First-principles data

compound; case; theory; remark; decadic logarithm of the reaction rate constant in cm³ per molecule per second at 100 °C in the high-pressure limit; decadic logarithm of the reaction rate constant in cm³ per molecule per second at 200 °C in the high-pressure limit; decadic logarithm of the reaction rate constant in cm³ per molecule per second at 300 °C in the high-pressure limit; decadic logarithm of the reaction rate constant in cm³ per molecule per second at 400 °C in the high-pressure limit
the gas-phase abstraction Rh(MeCp)(chd) + NH2 → Rh(cyclo[C(CH2)CHCHCHCH])(chd) + NH3; chd: 1,3-cyclohexadiene; transition-state theory with Eckart tunneling on ωB97M-V//ωB97X-D3(BJ); not checked against measurements; -16.8; -16.3; -15.9; -15.5